ωB97X-D3(BJ) gives the gas-phase reaction WF6 + SiH(OSiH3)3 → W(Si(OSiH3)3)F5 + HF (second reactant: a molecular model of a hydride; surface modeled: silica) a d(W–Si) of the new bond in the first product of 2.56 Å, a W-Si Mayer BO (bond formed, product 1) of 0.82, a charge on W in the first product from Hirshfeld population analysis of 0.81 e, a H–F internuclear separation for the new bond in the second-listed product of 0.93 Å and a Mayer bond order of the new H-F bond in the second product of 0.97.

optB88-vdW//rev-vdW-DF2 predicts that the decomposition SiCl3I* → SiCl2I* + Cl* over Si-terminated PtSi(011), indexed with b < a < c (remark: not checked against measurements) has a reaction energy for separately adsorbed reactants and products of -1.49 eV.

r2SCAN on r2SCAN+rVV10 geometries predicts that a (111) slab in vacuum with 5 cation layers cleaved from bulk cubic HfO2 (space group P-43m) (NH substituted for O on both faces, 2 per face per 44 Å² cell) (remark: not checked against measurements) has a parent bulk phase energy with the monoclinic (P21/c) bulk set to zero of 176.4 meV per cation.

LAK on r2SCAN geometries gives an O atom (bonded to 1 In and 2 Ga; 3.82 Å from the defect) at interstitial H (charge +1; as a hydroxyl; nearest metals In at 2.4 Å, Zn at 2.5 Å, Zn at 2.6 Å, In at 2.6 Å and Ga at 2.7 Å) in InGaZnO4 (amorphous) (remark: such values missed their lab check; a learned potential made the glass) a ¹⁷O quadrupole coupling C_Q (eQV_zz/h) of 4.74 MHz.

ωB97M-V/C-PCM//B3LYP-D4 predicts that the aqueous cleavage of the Ge-Si bond of Ge(OH)3-SiH3 (a cluster model of SiGe) by OH⁻ (3 further explicit waters, etchant at 1 mol/L, associative path) (remark: this method missed its lab check) has a ΔG of the product complex vs. separated reactants (25 °C) of -29.9 kJ/mol.

ωB97X-D3(BJ) gives gaseous SnCl2(OH)2⁻ (doublet, anion of: dichlorodihydroxotin) a Sn partial atomic charge (Hirshfeld) of 0.39 e, a net charge on each Cl atom from Hirshfeld population analysis of -0.40 e, a charge on each hydroxyl ligand (Hirshfeld) of -0.30 e, a Hirshfeld spin density on Sn of 0.53, a Hirshfeld spin on each Cl of 0.17 and an integrated spin density per hydroxyl ligand (Hirshfeld partitioning) of 0.07.

ωB97M-V/C-PCM//B3LYP-D4 gives the HF2⁻-induced splitting of the Si–N bond of the water-solvated silicon nitride cluster Si(NH2)3-NHSi(NH2)3 (associative pathway, 3 additional explicit waters, etchant concentration 1 mol/L) (remark: this method missed its lab check; probably overstates the barrier, as another protonated group would leave first; ωB97M-V's Si-N barriers are far below those from measured etch rates) a ΔG‡ at 25 °C (maximum rise in G from the reactants or any prior minimum) of 53.2 kJ/mol and a log10 of the pseudo-first-order Eyring rate constant per bond in s⁻¹ at 25 °C and 1 mol/L etchant of 3.5.

r2SCAN+rVV10 gives benzotriazole adsorbed on diamond(100)-(2×1), with one H on each dimer atom (non-dissociative adsorption, θ = 0.99 nm⁻²) a min. nonbonded d(N···H), N in adsorbate, H in surface of 2.68 Å.

r2SCAN-D4//ωB97X-D3(BJ) predicts that the gas-phase oxidative addition Ir(CH2CHCH2)(CO)3 + NH3 → IrH(CH2CHCH2)(NH2)(CO)3 (remark: the same calculation in ωB97M-V missed its lab check on transition metals' reaction enthalpies) has an enthalpy of reaction at 298 K of 91.2 kJ/mol.

RPBE on r2SCAN+rVV10 geometries gives W adatom on freestanding pristine 1H-WSe2 monolayer, biaxially stretched by 4% (remark: not checked against measurements; the top is a crossing of two electronic states; assumes that the spin changes freely) a penetration barrier through the sheet from the most stable site of 3.46 eV.

r2SCAN+rVV10 gives the reaction Mo(CO)6 → Mo(CO)5* + CO* (dissociative adsorption) on clean tungsten (110) surface (1.13 nm² surface cell) (remark: this method missed its lab check on barriers; a barrierless path may exist; a lower path may exist) a ΔE‡ (from the adsorbed state) of 0.05 eV, an apparent activation energy (TS relative to the separated reactants) of -5.25 eV, a reverse barrier height Eb,rev of 0.74 eV and an energetic span of the reaction path (largest rise from any state to a later one) of 0.05 eV.

r2SCAN gives an O-O dimer formed by self-trapped holes (peroxide, defect charge +2) in an amorphous oxide with cation ratio In:Ga:Zn = 3:2:1 (on atoms within a few Å of an O site at the VBM, initial O–In bond lengths 2.01, 2.04 and 2.11 Å) (remark: a learned potential made the glass; not checked against measurements, and a related check on crystals missed; one site in one model) a transition level (2+/0) below Ec of 1.19 eV and a transition level (2+/0) above Ev of 0.14 eV.